DFT results

| crystal | theory | remark | rate per path of hopping in the second easiest direction (25 °C) [s⁻¹] | rate per path of hopping in the second easiest direction (100 °C) [s⁻¹] | rate per path of hopping in the second easiest direction (250 °C) [s⁻¹] | rate per path of hopping in the second easiest direction (400 °C) [s⁻¹] |
|---|---|---|---|---|---|---|
| single Zn atom adsorbed on Rh(110) | transition-state theory on RPBE with PBEsol's prefactor | the same calculation in r2SCAN+rVV10 missed its lab check on barriers | 0.013 | 11 | 22000 | 1.5e+06 |
| a single Pb adatom on bare InP(110) | transition-state theory on HSE06//r2SCAN+rVV10 with r2SCAN+rVV10's prefactor | the same calculation in r2SCAN+rVV10 missed its lab check on barriers | 0.0011 | 1.2 | 3600 | 300000 |
| P_1 on clean AlN(10-10) | transition-state theory on PBEsol with r2SCAN+rVV10's prefactor | the same calculation in r2SCAN+rVV10 missed its lab check on barriers | 5.2e-26 | 3e-18 | 2.1e-09 | 0.00017 |
| a single Cr adatom on bare GaN(10-10) | transition-state theory on r2SCAN+rVV10 | this method missed its lab check on barriers; a lower site may have been missed; the adatom is metastable, as it's lower once it enters or rearranges the surface; assumes that the spin changes freely along the path | 1.9e-08 | 0.00027 | 15 | 6200 |
| single C atom adsorbed on W(211) | transition-state theory on PBEsol | the same calculation in r2SCAN+rVV10 missed its lab check on barriers | 2.7e-06 | 0.014 | 240 | 52000 |
| isolated In adatom on clean anatase TiO2(101) | transition-state theory on PBEsol with r2SCAN+rVV10's prefactor | the same calculation in r2SCAN+rVV10 missed its lab check on barriers | 0.0046 | 4.4 | 11000 | 800000 |
| a single In adatom on bare cubic TaN(100), distorted | transition-state theory on r2SCAN+rVV10 with rev-vdW-DF2's prefactor | this method missed its lab check on barriers; the slab's magnetism may be an artefact; a soft, vacancy-free slab, unlike the real crystal | 7100 | 330000 | 2.6e+07 | 2.9e+08 |